Computed values

## Hf2CoSn [P21/m]
r2SCAN+rVV10 results
average volume per atom: 19.2 A^3/atom

## half-Heusler ZrNiBi
r2SCAN+rVV10 results
average volume per atom: 20.0 A^3/atom

## BaSr$_2$RhO$_5$ [#71]
r2SCAN+D3(BJ)-ATM results
average volume per atom: 15.0 A^3/atom

## Pt$_3$Cu$_4$ [#146]
GGA-PBEsol results
average volume per atom: 13.1 A^3/atom